crystal, symmetry, functional, DOS at EF with SOC [per eV per atom]
Ba2GaTeSe5, Cmc21, r2SCAN+rVV10, 0.07